Computed values

a-InGaZnO₄ (cooling rate 3 K/ps), O atom (bonded to 2 Ga and 1 Zn at 1.82 to 1.95 Å), undefected host, quenched structure no. 7
functional: DFT (r2SCAN)
remark: such values missed their lab check; a learned potential made the glass
electric quadrupole coupling constant C_Q of the O-17 nucleus: 4.77 MHz
asymmetry parameter of the nuclear quadrupole interaction: 0.10